B2PAs in I-42d by LDA -> calculated minimum direct band gap 1.327 eV